Formula	Space group	Theory	Remark	Result
GaV₃O₉	C2/c	DFT (r2SCAN)	-	single-crystal elastic constant C46 2.6 GPa
CsRuInH₆	P312	r2SCAN shifted to the HSE06 gap	-	direct absorption onset at α = 1 μm⁻¹ 3.35 eV; calculated energy difference ΔE (absorption onset minus band gap) 0.02 eV; direct absorption onset at α = 10 μm⁻¹ 3.75 eV; coefficient of direct absorption for 589 nm light 0.00 per μm; maximum theoretical PV efficiency for a 0.5-micrometer-thick absorber (direct absorption only) 1.9 %
Tl₂NiCo₃F₁₂	C2/m	r2SCAN+U	-	E_hull 55 meV atom⁻¹; crystal density 5.33 g/cm^3; E_form (SOC) -2.165 eV per atom
Fe₃Ir₁₃	Amm2	DFT (r2SCAN)	-	cell volume per atom 13.9 A^3/atom
KNa2Tl3F6	C2/m	r2SCAN+SOC	-	magnitude of the valence-band spin splitting 0.00 meV; valence-band spin-splitting constant 0.00 eV Å; conduction band spin-splitting energy 0.00 meV; conduction-band spin-splitting constant α 0.00 eV Å
La(SH)₂Br	P2₁/m	r2SCAN shifted to the HSE06 gap	-	direct absorption onset at α = 1 μm⁻¹ 4.08 eV; calculated energy difference ΔE (absorption onset minus band gap) 0.40 eV; direct absorption onset at α = 10 μm⁻¹ 4.30 eV; coefficient of direct absorption for 589 nm light 0.00 per μm; maximum theoretical PV efficiency for a 0.5-micrometer-thick absorber (direct absorption only) 0.0 %
Ra₄CaCu₂O₆(CO₃)	Amm2	r2SCAN shifted to the HSE06 gap	Its Cu is formally divalent, but has no moment here. Opposed spins weren't tried, and may lie lower and have a far wider gap, so this state and its values may be false	calculated energy difference ΔE (absorption onset minus band gap) 0.38 eV; direct absorption onset at α = 10 μm⁻¹ 3.73 eV; coefficient of direct absorption for 589 nm light 0.00 per μm; maximum theoretical PV efficiency for a 0.5-micrometer-thick absorber (direct absorption only) 9.3 %
K₂AcUS₄	P2/m	r2SCAN+rVV10	-	heat of formation -1.97 eV per atom